S2 Sb2 Te1, sheet, two layers, parallel, S over Te by rev-vdW-DF2 -> electron affinity (EA) 5.1 eV
SrAgIn2Sn (space group I4mm) by r2SCAN+SOC -> cell volume per atom 27 A^3/atom